OH-terminated α-cristobalite SiO2(101) bearing 4.9 single Si–OH groups per square nanometer, N atom (in C4H14HfN3; bonded to 2 C and Hf; one of 2 alike) of the adsorbed product of the step O-Hf(C5H5)(NMe2)2* + NH3 → O-Hf(NH2)(NMe2)2* + CpH (earlier: HfCp(NMe2)3 binds at O-H and loses NMe2 as HNMe2), adsorbate coverage of 0.61 per nm² by HSE06 ΔSCF on r2SCAN+rVV10 geometries (remark: not checked against measurements; the product may have lower forms) → N 1s CLS referenced to N bonded to 2 C and Hf in free CpHf(NMe2)3, average of 3 like atoms 0.19 eV